First-principles data

compound & symmetry & system & method & remark & result \\
\hline
ZnS & #156 & interstitial S & r2SCAN with HSE06 band edges & - & emission linewidth at room temperature for hole capture by the -2 charge state 0.55 eV \\
SrAgAsO$_{4}$ & #63 & missing Ag atom & r2SCAN with HSE06 band edges & further charges may be stable & emission FWHM at room temperature for electron capture in charge state 0 0.67 eV \\
Dy$_{4}$Te$_{3}$S$_{4}$ & #12 & missing Te atom, Wyckoff site 4i, x = 0.37, y = 0, z = 0.63 & r2SCAN+rVV10 with HSE06 band edges & further charges may be stable & emission linewidth at room temperature for hole capture by the -2 charge state 0.33 eV \\
Sr5Mo2N7 & P-1 & Sr vacancy, site 2i at 0.1 0.21 0.42 & r2SCAN with HSE06 band edges & further charges may be stable & emission FWHM at room temperature for electron capture in charge state -1 0.45 eV \\
β-Ba$_{2}$TiO$_{4}$ & - & La substituting for Ba, 4e site (0.03, -0.0, 0.3) & r2SCAN with HSE06 band edges & - & emission linewidth at room temperature for hole capture by the 0 charge state 0.74 eV \\
pre-perovskite PbTiO$_{3}$ & - & N substituting for O, 8h site at (0.03, 0.6, 0) & r2SCAN with HSE06 band edges & - & emission FWHM at room temperature for electron capture in charge state 0 0.63 eV \\
MgCdSi$_{2}$As$_{4}$ & #82 & missing Si atom, Wyckoff 2d, x = 0, y = 0.5, z = 0.75 & r2SCAN with HSE06 band edges & further charges may be stable & emission FWHM at room temperature for electron capture in charge state +1 0.39 eV \\
chalcopyrite AgGaSe2 & I-42d & Ga on Se's site & r2SCAN+rVV10 with HSE06 band edges & further charges may be stable & emission linewidth at room temperature for hole capture by the 0 charge state 0.25 eV \\
ilmenite LiNbO$_{3}$ & - & interstitial O & r2SCAN with HSE06 band edges & - & emission linewidth at room temperature for hole capture by the -2 charge state 0.74 eV \\
Ca$_{2}$MgO$_{3}$ & #164 & N substituting for O, 2d (1/3, 2/3, z) with z = 0.85 & r2SCAN with HSE06 band edges & - & emission FWHM at room temperature for electron capture in charge state 0 0.66 eV \\
kyanite-type Al$_{2}$GeO$_{5}$ & #2 & Mg substituting for Al, Wyckoff site 2i, x = 0.45, y = 0.71, z = 0.7 & r2SCAN with HSE06 band edges & further charges may be stable & emission FWHM at room temperature for electron capture in charge state 0 0.76 eV \\
anatase TiO2 & I41/amd & N on O's site & r2SCAN with HSE06 band edges & further charges may be stable & emission FWHM at room temperature for electron capture in charge state 0 0.67 eV \\
ScGa$_{3}$N$_{4}$ & #8 & C substituting for N, Wyckoff site 2a, x = 0.31, y = 0, z = 0.3 & HSE06 & - & emission FWHM at room temperature for electron capture in charge state 0 0.50 eV \\
B2AsP & P-4m2 & P on B's site & r2SCAN with HSE06 band edges & - & emission linewidth at room temperature for hole capture by the +1 charge state 0.27 eV \\
InAlSb2 & I-42d & interstitial Sb & r2SCAN+rVV10 with HSE06 band edges & further charges may be stable & emission linewidth at room temperature for hole capture by the -1 charge state 0.19 eV \\
Li8PbO6 & R-3 & O vacancy & r2SCAN with HSE06 band edges & further charges may be stable & emission FWHM at room temperature for electron capture in charge state +2 0.70 eV \\
KCu4AsS4 & P21 & Co on As's site & r2SCAN with HSE06 band edges & further charges may be stable & emission linewidth at room temperature for hole capture by the -1 charge state 0.23 eV \\
Sr2YTaO6 & P21/c & Ti on Ta's site & r2SCAN with HSE06 band edges & further charges may be stable & emission FWHM at room temperature for electron capture in charge state 0 0.70 eV \\
2H-CuInO$_{2}$ & - & In-on-Cu antisite defect & r2SCAN with HSE06 band edges & further charges may be stable & emission FWHM at room temperature for electron capture in charge state +2 0.33 eV \\
CsSb(PO4)2 & P-3 & O vacancy, site 2d at 1/3 2/3 0.15 & r2SCAN with HSE06 band edges & further charges may be stable & emission FWHM at room temperature for electron capture in charge state +1 0.79 eV \\
Ca$_{3}$(BO$_{3}$)$_{2}$ & #167 & interstitial Ca & r2SCAN with HSE06 band edges & further charges may be stable & emission linewidth at room temperature for hole capture by the 0 charge state 1.10 eV \\
MoO$_{3}$ & #33 & Sb substituting for Mo & r2SCAN with HSE06 band edges & - & emission FWHM at room temperature for electron capture in charge state 0 0.65 eV \\
h-BN & - & Zn at an interstitial site & r2SCAN+rVV10 with HSE06 band edges & - & emission FWHM at room temperature for electron capture in charge state +1 0.56 eV \\
MgPt$_{3}$O$_{6}$ & #65 & F substituting for O, Wyckoff position 4j (0, 0.15, 0.5) & r2SCAN with HSE06 band edges & further charges may be stable & emission FWHM at room temperature for electron capture in charge state +1 0.29 eV \\